Calculated properties

β-ClCu, (0001) biaxial strain, ε = +1% by DFT (PBE) -> lowest optical phonon at the zone centre (negative if imaginary) 34.26 cm⁻¹
AlInO6Sc2 [R3], (0001) biaxial strain, ε = +1% by BLYP -> calculated band gap 3.9 eV
AlGaIn5N7 [R3m] by HSE06+D3(BJ)-ATM -> calculated band gap 0.9 eV
GaN6Sc5 [P3m1], lattice fixed to that of In5GaN6 by MACE-MPA-0+D3(BJ) (machine-learned potential) -> elastic constant C44 45.74 GPa, Poisson's ratio (Hill average) 0.274, longitudinal speed of sound in a polycrystal 6.555 km/s, transverse speed of sound in a polycrystal 3.656 km/s, elastic Debye temperature 490.3 K
BiSb5Te9, 2D sheet, ε_xx = +2%, other strain components zero, x ∥ shortest lattice vector by HSE06@PBE -> calculated band gap 0.9 eV
F6MgSi [P4/mmm] by HSE06@PBE -> calculated smallest direct gap 4.528 eV
Pd3Pt2RuSi3 [Pm], ε_[100] = -2.25%, uniaxial by DFT (r2SCAN) -> longest distance from Si to its first shell of neighbours 2.624 Å, mean transverse strain 1.015 %
CaHgOS [P63mc], +0.8% biaxial strain in the (0001) plane by DFT (LDA) -> energy relative to the unstrained cell 0.857 meV/atom, mean in-plane stress, positive in tension 0.909 GPa
O3PbRb2 [Cmc2_1], (001) plane strained biaxially by -3%, remaining dimensions unchanged by HSE06@PBE -> calculated band gap 2.8 eV
SnGeO4 [I41/a] by WC (remark: doubtful: it includes the strain energy of another functional's geometry) -> formation energy -1.7 eV/atom
wurtzite InN [P63mc] by hybrid DFT (HSE06) -> calculated smallest direct gap 0.709 eV [lab value: band gap = 0.7 eV (wurtzite, 298 K, approximate)]
Ge3In2O6 [I4/mmm] by DFT (PBEsol) -> calculated band gap 0.8 eV